{"compound": "MnFeCo6", "space_group": "P4/mmm", "method": "WC", "net moment [μB per atom]": 1.6}
{"compound": "Co", "space_group": "Fm-3m", "method": "r2SCAN meta-GGA", "net moment [μB per atom]": 1.8, "observed": "saturation moment per atom 1.7 μB (close-packed cubic)"}
{"compound": "α-Fe2O3", "system": "FM state", "method": "HSE06 hybrid DFT", "net moment [μB per atom]": 2.0, "observed": "Fe2O3 (α (hematite), R-3c): saturation moment per atom 0.002 μB (in a saturating field, along perpendicular to [111], weak ferromagnetic moment of canted antiferromagnet)"}
{"compound": "Li4CrNi3O8", "space_group": "R-3m", "method": "PBE+U", "net moment [μB per atom]": 0.4}
{"compound": "Na5GdO4", "space_group": "Pmmn", "method": "PBE+U", "net moment [μB per atom]": 0.7}
{"compound": "zinc blende CrSe", "method": "GGA-PBEsol", "net moment [μB per atom]": 2.0}
{"compound": "Fe2CoNi", "space_group": "Pmm2", "method": "DFT-LDA", "net moment [μB per atom]": 1.8}
{"compound": "RhCo2Ag", "space_group": "P3m1", "method": "DFT-LDA", "net moment [μB per atom]": 1.0}
{"compound": "FeGaO2I2", "system": "isolated sheet", "method": "rSCAN", "net moment [μB per atom]": 0.0}
{"compound": "Ru7Pt", "space_group": "P4/mmm", "method": "vdW-DF", "net moment [μB per atom]": 0.3}
{"compound": "SbVBi2I2", "space_group": "P-6m2", "system": "fixed SbTaBi2I2 cell", "method": "LAK", "net moment [μB per atom]": 0.5}
{"compound": "Eu2RhHg2Ge5", "space_group": "Ibam", "method": "PBE+U", "net moment [μB per atom]": 1.4}
{"compound": "Bi2RuFeO6", "space_group": "R3", "system": "+2.4% uniaxial strain along [0001]", "method": "r2SCAN meta-GGA", "net moment [μB per atom]": 0.5}
{"compound": "CoFe", "space_group": "Cmmm", "method": "GGA-PBEsol", "net moment [μB per atom]": 2.2, "observed": "CoFe (phase not stated): saturation moment per atom 2.4 μB (293 K)"}
{"compound": "Fe2Ni", "space_group": "P-3m1", "method": "GGA-PBEsol", "net moment [μB per atom]": 1.9}
{"compound": "MnFePtCo", "space_group": "P4mm", "method": "GGA-PBEsol", "remark": "doubtful", "net moment [μB per atom]": 0.0}
{"compound": "brannerite-type MnV2O6", "space_group": "C2/m", "system": "-3% (010) biaxial strain, out-of-plane dimension fixed", "method": "GGA-PBEsol", "net moment [μB per atom]": 0.5}
{"compound": "MnPtFe6", "space_group": "P4/mmm", "method": "DFT-LDA", "remark": "doubtful", "net moment [μB per atom]": 0.9}
{"compound": "WTaCo6", "space_group": "P-6m2", "method": "WC", "net moment [μB per atom]": 0.0}
{"compound": "Ru4Co", "space_group": "R-3m", "system": "-1.2% biaxial strain in the (0001) plane", "method": "GGA-PBE", "net moment [μB per atom]": 0.3}
{"compound": "SrFePO5", "space_group": "C2", "method": "PBE+U", "net moment [μB per atom]": 0.2}
{"compound": "IrCuF8", "space_group": "Imm2", "system": "uniaxial strain ε = -1.5% along [100]", "method": "GGA-PBE", "net moment [μB per atom]": 0.2}
{"compound": "NiWO4", "space_group": "P2/c", "system": "FM state", "method": "r2SCAN meta-GGA", "net moment [μB per atom]": 0.3}
{"compound": "MoVS4", "space_group": "P-6m2", "system": "at 2 GPa", "method": "HSEsol", "net moment [μB per atom]": 0.2}